{"compound": "orthorhombic CdGePAs", "space_group": "I2₁2₁2₁, orthorhombic", "method": "SCAN+rVV10", "V/N [A^3/atom]": 23.5}
{"compound": "monoclinic Rb₂HOBr", "space_group": "P2₁/m, monoclinic", "system": "-0.5% uniaxial deformation along [001]", "method": "DSH", "calculated band-gap energy [eV]": 7.58}
{"compound": "rhombohedral YGaSe₃", "space_group": "R3m, rhombohedral", "method": "MACE-MPA-0+D3(BJ) (machine-learned potential)", "Hill-averaged shear modulus GH [GPa]": 21.04, "VRH Young's modulus [GPa]": 52.43, "elastic stiffness constant C11 [GPa]": 70.99, "elastic stiffness constant C12 [GPa]": 21.73, "elastic stiffness constant C13 [GPa]": 15.91, "elastic stiffness constant C33 [GPa]": 62.05}
{"compound": "tetragonal Au₂Cu₃", "space_group": "I4/mmm, tetragonal", "system": "12 GPa", "method": "PBEsol", "density of states within about 0.2 eV of the Fermi energy [states/eV per atom]": 0.279}
{"compound": "monoclinic La₃NOS₂", "space_group": "C2/m, monoclinic", "method": "HSE06", "calculated band-gap energy [eV]": 2.92}
{"compound": "Ta3Be2", "space_group": "P4/mbm", "method": "LDA", "V/N [A^3/atom]": 13.5}
{"compound": "orthorhombic Sn₄PbS₂Se₃", "space_group": "Imm2, orthorhombic", "system": "2 GPa", "method": "r2SCAN", "distance from lead to the furthest atom in its first coordination sphere [Å]": 3.023, "ΔV/V [%]": -5.131}
{"compound": "W2MnRu", "space_group": "Fm-3m", "method": "PBEsol", "remark": "doubtful", "mean magnitude of the group velocity on the Fermi surface [10⁵ m/s]": 2.911}